Calculated properties

Ta5Al (space group Cmmm) was studied in r²SCAN, where its wavenumber of the lowest-lying optical phonon at the Brillouin zone centre (negative if imaginary) equals 70.39 cm-1.
Within PBEsol, tetragonal ordered CdS<sub>0.75</sub>Se<sub>0.25</sub> (space group P-4m2) is found to have a wavenumber of the lowest-lying optical phonon at the Brillouin zone centre (negative if imaginary) of 39.70 cm-1.
trigonal ordered Mg<sub>0.5</sub>Hg<sub>0.5</sub>S (space group P3m1) was studied in PET-OMAD-S (machine-learned potential), where its wavenumber of the lowest-lying optical phonon at the Brillouin zone centre (negative if imaginary) equals 41.08 cm-1, its lattice thermal conductivity at 300 K, averaged over x, y and z equals 2.913 W/m-K, its in-plane (⊥ c) lattice thermal conductivity at 300 K equals 3.608 W/m-K, its κ<sub>L</sub> along the c axis at 300 K equals 1.523 W/m-K and its directionally averaged lattice thermal conductivity at 300 K without isotope scattering equals 2.952 W/m-K.
Within r²SCAN, Ag2BeSe4Ti (space group I-4) is found to have a wavenumber of the lowest-lying optical phonon at the Brillouin zone centre (negative if imaginary) of 32.43 cm-1.